| Formula | Case | Method | Remark | Result |
|---|---|---|---|---|
| TiN(001)/a-Ta2O5/TiN(001) (+5.2 O/nm²) | O atom (bonded to 2 Ta at 1.81 to 2.03 Å with an angle of 132°; 3.7 Å into the amorphous Ta2O5 from the electrode's outer plane) in a stack | r²SCAN ΔSCF | atoms' shifts narrowly missed their lab check; one small model of the interface; the shift's zero is unsure by a few tenths of an eV | ΔBE(O 1s) vs. the mean in amorphous Ta2O5 at 3–5.5 Å from the metal -0.49 eV |
| a-InGaZnO (In:Ga:Zn = 2:1:1) | O atom (neighbours Zn at 1.86 Å (which has 3 O), In at 2.19 Å (5 O), In at 2.28 Å (5 O), In at 2.47 Å (6 O); 3.86 Å from the defect) at an O vacancy (charge 0; the missing O was bonded to 3 In and 1 Ga; nearest metals In at 1.5 Å, In at 1.9 Å, Ga at 2.4 Å, In at 2.8 Å and Zn at 3.2 Å) | HSE06 ΔSCF on r²SCAN geometries | not checked against measurements; a learned potential made the glass; includes a lasting rearrangement of the glass | O 1s core-level binding energy shift relative to the O average in the defect-free film 0.31 eV |
| InGaZnO4 in the amorphous phase | O atom (neighbours Zn at 1.89 Å (which has 5 O), Zn at 1.95 Å (3 O), In at 2.05 Å (6 O); 2.84 Å from the defect) at an O vacancy holding two H (charge 0; as two H on metals; the missing O was bonded to 3 In and 1 Zn; nearest metals In at 2.1 Å, In at 2.3 Å, Zn at 2.3 Å, In at 2.4 Å and Zn at 2.9 Å) | HSE06 ΔSCF on r²SCAN geometries | not checked against measurements; a learned potential made the glass; includes a lasting rearrangement of the glass | O 1s core-level binding energy shift relative to the O average in the defect-free film -0.61 eV |
| a-InGaZnO (In:Ga:Zn = 4:2:3) | O atom (neighbours Ga at 1.87 Å (which has 4 O), Ga at 1.90 Å (4 O), In at 2.23 Å (5 O), In at 2.62 Å (5 O); 2.4 Å from the defect) at an O vacancy holding one H (charge +1; as H on metal; the missing O was bonded to 3 In; nearest metals In at 2.0 Å, In at 2.2 Å, In at 2.2 Å, Ga at 3.0 Å and Zn at 3.1 Å) | HSE06 ΔSCF on r²SCAN geometries | not checked against measurements; a learned potential made the glass; without the cell's charged background, about 0.2 eV higher per unit of positive charge | O 1s core-level binding energy shift relative to the O average in the defect-free film 0.57 eV |
| cubic diamond (carbon) | Mg–O defect pair (Mg_C–O_C), charge -2, atom: O with 2 C at 1.38 Å and 1 Mg at 1.72 Å, part of the defect | PBEsol ΔSCF on r²SCAN geometries | such values missed their lab check | O 1s core-level shift with respect to the oxygen interstitial in the 0 charge state -0.96 eV |
| layer of (100)-oriented o-Hf0.5Zr0.5O2 with an amorphous Al2O3 underlayer | O atom (bonded to 2 Hf at 2.10 to 2.27 Å and 2 Zr at 2.13 to 2.26 Å; 5.4 Å into the orthorhombic Hf0.5Zr0.5O2 from the interface) in a stack | PBEsol ΔSCF on HSE06 geometries | atoms' shifts narrowly missed their lab check; one small model of the interface; the alloy is an ordered stand-in | O 1s CLS (ref. mean BE inside o-Hf0.5Zr0.5O2) 0.22 eV; initial-state part of the O 1s shift (relative to the mean line inside the orthorhombic Hf0.5Zr0.5O2) 0.19 eV; final-state (screening) part of the O 1s shift (relative to the mean line inside the orthorhombic Hf0.5Zr0.5O2) 0.03 eV |
| β-Si3N4(0001) with 6.0 NH2 and 6.0 NH per nm² | O atom (in C6H15O3Si; bonded to C and Si; accepting an H bond from N; one of 3 alike) of the adsorbed product of the step N-H* + Si(OEt)4 → N-Si(OEt)3* + EtOH, coverage 0.67 per nm² | PBEsol ΔSCF on r²SCAN+rVV10 geometries | not checked against measurements; the product may have lower forms | O 1s binding energy shift vs. O bound to C and Si in gaseous Si(OEt)4 -1.25 eV |
| silylated SiO2 (α-cristobalite, (101) face) with 2.4 –OSi(CH₃)₃ and 2.4 residual OH per nm² | O atom (in CO2; bonded to C, and to Si of the surface; accepting an H bond from O) of reacted CO2 (turned into C2H3O2 (with CH3 from the slab, on Si)), coverage 0.61 per nm² | PBEsol ΔSCF on r²SCAN+rVV10 geometries | not checked against measurements; one of several forms of this termination; other products may be lower | EB(O 1s) − EB(O 1s, O bonded to C in CO2 gas) -3.38 eV |
| amorphous In-Ga-Zn oxide (In:Ga:Zn = 1:1:2) | O atom (neighbours Zn at 1.83 Å (which has 3 O), Ga at 1.85 Å (4 O), Zn at 1.95 Å (5 O); 3.45 Å from the defect) at an O vacancy holding one H (charge -1; as H on metal; the missing O was bonded to 1 Ga and 2 Zn; nearest metals Ga at 1.8 Å, Zn at 2.0 Å, Zn at 2.6 Å, Zn at 3.2 Å and Zn at 3.7 Å) | HSE06 ΔSCF on r²SCAN geometries | not checked against measurements; a learned potential made the glass; it may ionize in a larger cell; metals trap two of the electrons, and in HSE06 such forms are almost never as stable as charge +1; includes a lasting rearrangement of the glass; without the cell's charged background, about 0.2 eV higher per unit of positive charge | O 1s core-level binding energy shift relative to the O average in the defect-free film -0.08 eV |
| HfO2/SiO2/(110) Si heterostructure | O atom (bonded to 1 Si at 1.63 Å and 2 Hf at 2.20 to 2.26 Å; 2.9 Å from the defect's centre; 0.4 Å into the amorphous SiO2 from the SiO2/HfO2 interface nearest the channel's lower face) at interstitial O (charge -2; 0.8 Å into the amorphous HfO2 from the SiO2/HfO2 interface nearest the channel's lower face) in a stack | HSE06 ΔSCF | atoms' shifts narrowly missed their lab check; one small model of the interface; includes a wider rearrangement of the stack | O 1s core-electron binding energy (CEBE) minus its mean inside the amorphous SiO2 on the channel's top face without the defect -1.27 eV |
| sinoite (disilicon dinitride oxide) | O vacancy (V_O), charge -2, atom: O with 2 Si at 1.63 to 1.67 Å, 3.6 Å from the defect | HSE06 ΔSCF on r²SCAN geometries | such values missed their lab check | O 1s XPS chemical shift relative to the defect-free host -2.04 eV |
| unpassivated silicon (100) in the p(2×2) tilted-dimer structure | O atom (bonded to S, and to Si of the surface; one of 2 alike) of intact adsorbed SO2, coverage 0.85 per nm² | PBEsol ΔSCF on r²SCAN+rVV10 geometries | not checked against measurements | EB(O 1s) − EB(O 1s, O bonded to S in SO2 gas) -3.13 eV |
| TiN(001)/a-HfO2/TiN(001) (+5.2 O/nm²) | O atom (bonded to 4 Hf at 2.19 to 2.32 Å; 3.4 Å from the defect's centre; 4.9 Å into the amorphous HfO2 from the electrode's outer plane) at N on O's site (2.1 Å into the amorphous HfO2 from the electrode's outer plane) in a stack | r²SCAN ΔSCF | atoms' shifts narrowly missed their lab check; one small model of the interface; the stack has a lower, rebuilt form; the shift's zero is unsure by a few tenths of an eV | shift in the oxygen 1s core-electron binding energy from its mean between 3 and 5.5 Å from the metal in defect-free amorphous HfO2 0.04 eV |
| hydroxylated m-HfO2(001) at a bridging OH coverage of 7.6 nm⁻² | O atom (in C5H7O2; bonded to C; accepting 2 H bonds from O) of reacted acetylacetone (enol) (split into C5H7O2 (on Hf) and H (on O)), coverage 0.95 per nm² | PBEsol ΔSCF on r²SCAN+rVV10 geometries | not checked against measurements; other products may be lower | core-level shift (CLS) of O 1s with respect to O bound to C in the free acetylacetone molecule -1.07 eV |
| model 3 of the SiO2/Si(001) interface | O atom (bonded to 2 Si at 1.61 to 1.62 Å with an angle of 139°; 3.8 Å from the defect's centre; 3.0 Å into the amorphous SiO2 from the interface) at a Si dangling bond (backed by three Si, a centre of the Pb family) with added Cl (charge 0; 0.2 Å into the Si from the interface) in a stack | HSE06 ΔSCF | atoms' shifts narrowly missed their lab check; one small model of the interface | O 1s core-level shift relative to the same atom in the defect-free structure -0.12 eV |
| amorphous In-Zn-O with In:Zn = 1:5 | O atom (of those within 4 Å) whose 1s level changes most at an O vacancy (charge 0) | r²SCAN ΔSCF | not checked against measurements; a learned potential made the glass; some sites may ionize in a larger cell | O 1s core-level shift (CLS) averaged over 8 sites and referenced to the mean O binding energy in the defect-free film 0.10 eV; lowest O 1s core-level shift among 8 sites, relative to the mean O 1s binding energy of the defect-free film -0.56 eV; highest of 8 site-resolved oxygen 1s binding-energy shifts, with the oxygen mean in the defect-free film taken as zero 0.50 eV; O 1s binding energy shift scatter (1σ, 8 sites) 0.31 eV; O 1s core-level shift (CLS) from the mean O 1s binding energy of the defect-free film, averaged over the 3 sites with 1 In and 3 Zn nearest neighbours 0.33 eV; O 1s XPS binding-energy shift from the element's average in the defect-free film (mean over the 3 sites 4-fold coordinated by Zn) 0.09 eV |